Calculated properties

Formula & Space group & Case & Functional & Result \\
\hline
hexagonal KAs4O6Br & P6/mmm & - & GGA-PBE & calculated lowest direct bandgap 3.12 eV \\
monoclinic SrCrTeO6 & C2/c & - & r2SCAN+U+rVV10 & calculated lowest direct bandgap 1.23 eV \\
dreyerite (BVO) & - & element: Li & r²SCAN & average binding energy of interstitial Li 1.49 eV per atom; average Li intercalation voltage 1.49 V; volumetric strain ΔV/V0 due to filling with Li 6.1 %; number of Li atoms inserted per formula unit 1; energy above competing phases after full Li insertion 156 meV per atom \\
hexagonal Gd3Mg5Ag & P-62m & - & GGA-PBE & net spin moment 2.59 μB/atom \\
orthorhombic RbTaB2O6 & Pmn21 & - & r2SCAN, harmonic & r2SCAN wavenumber of the lowest Γ-point optical phonon (negative when imaginary) -10 cm⁻¹; largest vibrational wavenumber at the Brillouin-zone centre (r2SCAN, LO shift omitted) 1529 cm⁻¹; lowest cell-doubling phonon frequency (r2SCAN, negative if imaginary) -41 cm⁻¹; frequency of the leading phonon instability in r²SCAN (negative, 0 if no mode is unstable) -41 cm⁻¹; maximum phonon frequency (r2SCAN) 1539 cm⁻¹ \\
tetragonal Fe3Ni4As4 & I-42m & - & r²SCAN & site magnetic moment (max.) 3.22 μB; magnetization 0.84 T; absolute value of the spin polarization at EF 100 %; energetic preference for ferromagnetism over the lowest-lying alternative ordering 34 meV per magnetic atom \\
monoclinic CdInAlTe4 & Pc & - & r²SCAN & ΔHf -0.54 eV per atom \\
orthorhombic thallous nitrate & Pnma & - & r2SCAN+rVV10 & min. optical phonon freq. (Γ point) 30 cm⁻¹; ω_max(Γ) with LO–TO splitting 1437 cm⁻¹ \\